{"formula": "Ag1 Au2 Li1 Na2 Se3", "sg": "C2/m, No. 12", "xc": "r²SCANh", "ΔEf [eV/atom]": -0.73}
{"formula": "Cr4Ti5GeO18", "sg": "P1", "xc": "r²SCAN+U", "remark": "without LO-TO splitting", "maximum zone-center phonon frequency (no LO-TO splitting) [1/cm]": 828}
{"formula": "Mg2GeSiAs4", "sg": "I-4", "xc": "r²SCAN+rVV10", "bulk modulus B [GPa]": 64}
{"formula": "Cs2 K1 Ni3 Rh1 Te6", "sg": "R-3m, No. 166", "xc": "r²SCAN+rVV10", "atomic volume [Å³/atom]": 30.3}